Computed values

SiH3Cl* → SiH3* + Cl* on F-precovered, Si-terminated tetragonal WSi2(112) (16.9 F/nm²), 1.24 nm² of surface per periodic cell by rev-vdW-DF2 (remark: this method missed its lab check on clean surfaces' barriers; the surface itself rearranges; the layer rearranges into a higher form than its reference, and a lower one may exist; the layer has a lower arrangement that the search missed; may include a further rebuilding of the surface) -> reverse reaction barrier with respect to separately adsorbed products 3.15 eV